Calculated properties

Zn6S2Se3Te in P3m1 / Stillinger-Weber (force field) / compression modulus 86 GPa
Zr4CO3 in Pm-3m / HSE06 / compression modulus 236 GPa
Cs₂AsBr₅ in I4mm, tetragonal / PBEsol / compression modulus 10 GPa
VMo₅Ni₂ in P4̄m2, tetragonal / PBEsol / compression modulus 260 GPa
Ba2CaO3 in Immm / PBEsol / compression modulus 82 GPa
La₂PdCu in Fm3̄m, cubic / HSE06 / compression modulus 61 GPa
In₆P₃AsSb₂ in P3m1, trigonal / PET-OMat-S (machine-learned potential) / compression modulus 46 GPa
K2CdPbO4 in P2/m / PBEsol / compression modulus 82 GPa
Zr₂TiS₂Se₄ in P3̄m1, trigonal / rVV10 / compression modulus 37 GPa
CsCdInBr2Cl4 in C2 / PBEsol / compression modulus 15 GPa
CuSnAsSe in R3m, rhombohedral / SevenNet-l3i5 (machine-learned potential) / compression modulus 52 GPa
CaHN in Pnma, orthorhombic / PBEsol / compression modulus 66 GPa
PbZn3S2Se2 in Cmm2 / PBEsol / compression modulus 47 GPa
BaPdHgIn in R3m, rhombohedral / HSEsol / compression modulus 48 GPa
Ti₅Pt₃ in Cmmm, orthorhombic / HSE06 / compression modulus 188 GPa
CaCd₅ in P6/mmm, hexagonal / PBEsol / compression modulus 55 GPa
Pt5Sn in P-62m / HSEsol / compression modulus 260 GPa
ZrPtZnIn in F4̄3m, cubic / PBEsol / compression modulus 144 GPa
Mg₂Pd₃Sn in P3̄m1, trigonal / PBEsol / compression modulus 121 GPa
MgMnSn in P4/nmm, tetragonal / HSE06 / compression modulus 50 GPa
Cu6SnWSe8 in F-43m / PET-MAD-S 1.6 (machine-learned potential) / compression modulus 52 GPa
ZnGa₂ZrN₄ in I4̄, tetragonal / PBEsol / compression modulus 169 GPa
AlPS₄ in I4̄, tetragonal / PET-OMat-S (machine-learned potential) / compression modulus 21 GPa
LiYAuAl in F-43m / PET-OMat-S (machine-learned potential) / compression modulus 82 GPa